reaction Ru(C6H6)(chd)* → Ru(cyclo[CH2CHCHCHCHCH])(C6H6)* + H* on Ru(0001) precovered with 7.5 H per nm², 1.59 nm² cell, chd: 1,3-cyclohexadiene | harmonic transition-state theory on r²SCAN+rVV10//rev-vdW-DF2 (remark: the same calculation in rev-vdW-DF2 missed its lab check on clean surfaces' barriers; any barrier to entering the layer is left out; may be too fast, as any rise to the separated fragments isn't counted) | log10 γ (reaction probability per gas-phase collision with the surface, no blocking by the layer, 300 °C): 0.0
N$_{2}$H$_{4}$(ads) → NH$_{2}$NH(ads) + H(ads) on Rh(111) at a NH precoverage of 4.0 nm⁻², lateral cell area: 1.01 nm² | harmonic transition-state theory on RPBE//rev-vdW-DF2 (remark: any barrier to entering the layer is left out) | log10 γ (reaction probability per gas-phase collision with the surface, no blocking by the layer, 300 °C): -9.2
N$_{2}$H$_{4}$(ads) → NH$_{2}$NH(ads) + H(ads) on Mo(110) at a NH precoverage of 7.1 nm⁻², lateral cell area: 1.12 nm² | harmonic transition-state theory on r²SCAN+rVV10//rev-vdW-DF2 (remark: the same calculation in rev-vdW-DF2 missed its lab check on clean surfaces' barriers; the layer has a lower arrangement that the search missed; the layer rearranges into a higher form than its reference, and a lower one may exist; the search may have missed a lower arrangement of the layer; any barrier to entering the layer is left out) | log10 γ (reaction probability per gas-phase collision with the surface, no blocking by the layer, 300 °C): 0.0